Computed values

According to r2SCAN+rVV10, nitrous anhydride in P2_12_12_1, orthorhombic has a G of 4.7 GPa, a Young's modulus of 12.3 GPa, a Poisson coefficient of 0.30, a density of 1.92 g cm⁻³, a modulus of hydrostatic compression of 10.4 GPa and an A^U of 0.69. When N2O3 (solid) is measured, the density is 1.694 g/cm³ (158 K). At the r2SCAN level, YRh2B2 in Fddd shows a G of 45.5 GPa, a Young's modulus of 126 GPa, a Poisson coefficient of 0.39, a density of 7.37 g cm⁻³, a modulus of hydrostatic compression of 185 GPa and an A^U of 1.9.